We ran HSE06 hybrid DFT on Ga on As's site next to Si on As's site in zinc-blende GaAs in F-43m (charge 0, spin 1/2, about C1 symmetry, nucleus: As with 4 Ga at 2.45 to 2.47 Å, 4.04 Å from the atom with the most spin) (remark: sensitive to the k-mesh; the isotropic part lacks core polarization; in a test radical the isotropic part was over 25% off the all-electron value) and found that its isotropic ⁷⁵As hyperfine coupling a is 31.9 MHz and its axial ⁷⁵As hyperfine coupling b (A∥ = a + 2b) is 23.1 MHz.